First-principles data

Calculations on β-Ga2O3 (C2/m) with Re on 4.17% of the Ga sites (1.6×10²¹ cm⁻³) (periodic array of neutral dopants, site beside 6 O, at the undoped r2SCAN lattice, site symmetry m, no spin-orbit coupling) with LAK on r²SCAN geometries (remark: not checked against measurements; dopant states pin the Fermi level, so the carrier count is an estimate) yield an Ω_cell × rms electron–dopant matrix element Mkk′ for k and k′ 0.67 Å⁻¹ apart at 1.21 eV from the band edge of 45 eV Å³. Calculations on hexagonal wurtzite-phase CdS, space group P6₃mc (No. 186), with Al on 6.25% of the Cd sites (1.2×10^21 cm^-3) (periodically arranged neutral impurities, cell dimensions from r2SCAN+rVV10 for the undoped crystal, no spin-orbit interaction) with LAK on r²SCAN geometries (remark: not checked against measurements) yield an Ω_cell × rms electron–dopant matrix element Mkk′ for k and k′ 0.47 Å⁻¹ apart at 0.85 eV from the band edge of 75 eV Å³. With LAK on r²SCAN geometries, we obtain for Ce-doped MgZnO2 (Pmc2₁), 6.25% Ce_Mg, 1.3×10²¹ cm⁻³ (ordered alloy phase, periodic dopants in the neutral charge state, undoped r2SCAN lattice vectors, spin-orbit effects omitted) (remark: not checked against measurements) an Ω_cell × rms electron–dopant matrix element Mkk′ for k and k′ 0.74 Å⁻¹ apart at 1.26 eV from the band edge of 54 eV Å³. With TASK on r²SCAN geometries, we obtain for F-doped MgZnO2 (Pmc2₁), 3.12% F_O, 1.3×10²¹ cm⁻³ (ordered alloy, periodic array of neutral dopants, site beside 2 Mg and 2 Zn, at the undoped r2SCAN lattice, site symmetry m, no spin-orbit coupling) (remark: not checked against measurements; another form is close in energy, and other methods may prefer it) an Ω_cell × rms electron–dopant matrix element Mkk′ for k and k′ 0.74 Å⁻¹ apart at 1.26 eV from the band edge of 39 eV Å³. With LAK on r²SCAN geometries, we obtain for O-doped AlAs (F-43m, 3.4×10²⁰ cm⁻³, 1.56% of As sites substituted) (neutral dopants in a periodic supercell, lattice constants fixed at the undoped r2SCAN values, 3m site symmetry, without SOC) (remark: not checked against measurements) an Ω_cell × rms electron–dopant matrix element Mkk′ for k and k′ 1.11 Å⁻¹ apart at 0.00 eV from the band edge of 86 eV Å³. With DFT (r2SCAN), we obtain for Se-doped BP (F-43m, 6.7×10²⁰ cm⁻³, 1.56% of P sites substituted) (neutral dopants arranged periodically, fixed undoped r2SCAN cell, without spin-orbit interaction) (remark: not checked against measurements) an Ω_cell × rms electron–dopant matrix element Mkk′ for k and k′ 0.69 Å⁻¹ apart at 0.04 eV from the band edge of 5 eV Å³. Calculations on In2O3 in the Ia-3 structure with 3.12% substitution of In by Se (9.5×10²⁰ cm⁻³) (neutral dopant in a periodic supercell, site coordinated by 6 O, undoped r2SCAN lattice parameters, site symmetry 1, without SOC) with LAK on r²SCAN geometries (remark: not checked against measurements; another form is close in energy, and other methods may prefer it) yield an Ω_cell × rms electron–dopant matrix element Mkk′ for k and k′ 0.62 Å⁻¹ apart at 1.21 eV from the band edge of 99 eV Å³. With LAK on r²SCAN geometries, we obtain for In2O3 in the Ia-3 structure with 1.56% substitution of In by Ta (4.8×10²⁰ cm⁻³) (neutral dopant in a periodic supercell, site coordinated by 6 O, undoped r2SCAN lattice parameters, site symmetry 2, without SOC) (remark: not checked against measurements; another form is close in energy, and other methods may prefer it) an Ω_cell × rms electron–dopant matrix element Mkk′ for k and k′ 0.54 Å⁻¹ apart at 0.99 eV from the band edge of 41 eV Å³.